Task: estimate the r2SCAN+rVV10 result for RuO4 adsorbed on a full inhibitor layer of trichloro(propyl)silane (bound by Si(nPr)Cl3 + H* → SiC3H7Cl2* + HCl; 2.6 per nm²) on amorphous Si3N4 with 4.3 NH2 and 4.3 NH per nm² (1.16 nm² cell) (remark: one patch of a glass that a learned potential made; the slab has a lower form).
Answer: shortest distance from the molecule's O to the surface's H 2.33 Å, height of the precursor's Ru above the undisturbed layer's top heavy atom -0.5 Å and net Bader charge of the adsorbed molecule -0.16 e